Calculations on YBi2O4Cl in P4/mmm (+2.25% strain along [001], no Poisson relaxation) with PBE yield an electron band mass of 0.28 m_e.